Computed values

## amorphous SiO₂ with a methylated surface, used as a model of SiOCH, having 2.8 Si-CH₃ and 1.4 OH per square nanometer, reaction [C4H9O3P]H* + RuO4 → [C4H9O3P]ORuO2(OH)* at a full inhibitor layer of butylphosphonic acid (bound by BuPO3H2 + OH* → PC4H10O3* + H2O; 0.7 per nm²), in-plane cell area 1.45 nm²
HSE06-D3(BJ)//r²SCAN+rVV10 results
remark: not checked against measurements; one patch of a glass that a learned potential made; the slab may have a lower form
transition-state level, with the zero of energy at the separated reactants: 0.58 eV
ΔE‡ (from the adsorbed state): 1.05 eV
E(adsorbed products) − E(separated reactants): -2.26 eV

## amorphous Si₃N₄, surface groups: 4.3 NH₂/nm² + 4.3 NH/nm², reaction [C2H4S2]H* + HfCl4 → [C2H4S2]HfCl3* + HCl at a full inhibitor layer of 1,2-ethanedithiol (bound by ethanedithiol + NH2* → C2H5S2* + NH3; 3.4 per nm²), less one molecule per cell,, in-plane cell area 1.16 nm²
r²SCAN+rVV10 results
remark: not checked against measurements; a lower path may exist; its edge-sharing tetrahedra may be unusually reactive; one patch of a glass that a learned potential made; the reference layer relaxed to a lower form; the slab has a lower form
transition-state level, with the zero of energy at the separated reactants: 0.19 eV
ΔE‡ (from the adsorbed state): 1.42 eV

## bare (100) face of TiN, reaction [C5H7O2]* + WCl5 → Cl* + [C5H7O2]WCl4* at a full inhibitor layer of acetylacetone (enol) (bound by Hacac → C5H7O2* + ½ H2; 3.4 per nm²), in-plane cell area 1.78 nm²
rev-vdW-DF2//r²SCAN+rVV10 results
remark: not checked against measurements
transition-state level, with the zero of energy at the separated reactants: 0.84 eV

## bare Ru(0001), reaction Ru(EtCp)(dmpd) → C14H19Ru* + H* (by C-H scission; Ru(EtCp)(dmpd) = (2,4-dimethylpentadienyl)(ethylcyclopentadienyl)ruthenium) at a full inhibitor layer of 3-hexyne (bound by hexyne → C6H9* + ½ H2; 3.2 per nm²), less one molecule per cell,, 1.57 nm² cell
r²SCAN+rVV10 results
remark: not checked against measurements; an unconfirmed saddle
transition-state level, with the zero of energy at the separated reactants: 0.60 eV
ΔE‡ (from the adsorbed state): 1.24 eV
shift of the transition-state energy by the inhibitor, inhibited less uninhibited surface, each at its best site: 2.25 eV